Calculated properties

r²SCAN predicts that an O atom (bonded to 2 Ga and 1 Zn; 3.59 Å from the defect) at an O vacancy holding one H (charge +1; as H on metal; the missing O was bonded to 1 In, 1 Ga and 1 Zn; nearest metals Zn at 1.8 Å, Ga at 2.2 Å, In at 2.2 Å, Ga at 3.2 Å and Zn at 3.7 Å) in low-density a-InGaZnO₄ (ρ = 4.75 g/cm³) (remark: not checked against measurements; a learned potential made the glass; without the cell's charged background, about 0.2 eV higher per unit of positive charge; with the core hole its sign may differ) has an initial-state O 1s core-level shift (CLS) from the mean O binding energy in the defect-free film of 0.46 eV and a ΔE_B(O 1s, initial state) with respect to the same site in the defect-free cell of -0.01 eV.
transition-state theory on rev-vdW-DF2//r²SCAN+rVV10 gives the reaction RuCpEt(CO)2 → Ru(C5H5)Et(CO)* + CO (RuCpEt(CO)2 = dicarbonyl(cyclopentadienyl)(ethyl)ruthenium) at a full inhibitor layer of (dimethylamino)trimethylsilane (bound by SiMe3(NMe2) + H* → SiC3H9* + C2H7N; 2.8 per nm²), less one molecule per cell, on a-SiO₂ with an OH site density of 4.1 sites/nm² (10 Pa gas pressure, 1.45 nm² cell) (remark: not checked against measurements; one patch of a glass that a learned potential made; the slab has a lower form; with estimated vibrations) a log₁₀ of the net reaction rate per surface site (s⁻¹) at 150 °C, side reactions ignored of -22.4, a log₁₀ of the net reaction rate per surface site (s⁻¹) at 250 °C, side reactions ignored of -18.3 and a log₁₀ of the net reaction rate per surface site (s⁻¹) at 350 °C, side reactions ignored of -15.5.